DFT results

AgMgY$_2$ (P4mm) by r2SCAN meta-GGA -> density of states within about 0.4 eV of the Fermi level 0.992 states/eV per atom
Ge$_3$Sc$_2$Se$_3$Te$_3$ (R3m), 4 GPa by rev-vdW-DF2 -> density of states within about 0.4 eV of the Fermi level 0.258 states/eV per atom
Co$_4$FeNi$_8$ (C2/m), 8 GPa by GGA-PBEsol -> density of states within about 0.4 eV of the Fermi level 1.115 states/eV per atom, spin polarisation near the Fermi level -59.06 %, largest spin moment on one atom 2.589 μB
S$_5$Se$_2$TeZr$_4$ (P3m1), 4 GPa by SCAN (remark: doubtful: the average over energy may be far from the value at the Fermi level itself, and can even change the other way) -> density of states within about 0.4 eV of the Fermi level 0.384 states/eV per atom
Se$_{10}$Ti$_4$Zr (P-3m1) by r2SCAN+D3(BJ) -> density of states within about 0.4 eV of the Fermi level 0.288 states/eV per atom, shear modulus (Hill average) 25.15 GPa, Young's modulus (Hill average) 61.15 GPa, elastic constant C11 118.0 GPa, elastic constant C12 25.30 GPa, elastic constant C13 13.19 GPa
CrCu$_9$Sc$_2$ (P4/mmm) by AM05 -> density of states within about 0.4 eV of the Fermi level 0.645 states/eV per atom, spin polarisation near the Fermi level -1.29 %, largest spin moment on one atom 3.527 μB
NbPdSe (P2$_1$3), at the lattice parameters of PdSbSe by GGA-PBEsol -> density of states within about 0.4 eV of the Fermi level 1.076 states/eV per atom
La$_2$NiS$_4$ (Fmmm) by GGA-PBEsol -> density of states within about 0.4 eV of the Fermi level 0.267 states/eV per atom, shear modulus (Hill average) 40.76 GPa, Young's modulus (Hill average) 106.5 GPa, highest zone-centre vibration of the computed cell 428.7 cm⁻¹, largest spin moment on one atom 0.347 μB, Poisson's ratio (Hill average) 0.307
Ba$_2$O$_6$RuTi (I4/mmm) by r2SCAN meta-GGA -> density of states within about 0.4 eV of the Fermi level 0.232 states/eV per atom, spin polarisation near the Fermi level -98.40 %, largest spin moment on one atom 1.247 μB
Ni$_3$PdPtY (Imma) by HSE06 hybrid DFT -> density of states within about 0.4 eV of the Fermi level 0.668 states/eV per atom
CrRh2Pb (I4/mmm), +2% biaxial strain in the (001) plane by revTPSS -> density of states within about 0.4 eV of the Fermi level 0.598 states/eV per atom, largest spin moment on one atom 3.029 μB, energy relative to the unstrained cell 7.621 meV/atom, mean in-plane stress, positive in tension 3.595 GPa
ZrCo2Si2 (I4/mmm) by GGA-PBEsol -> density of states within about 0.4 eV of the Fermi level 0.570 states/eV per atom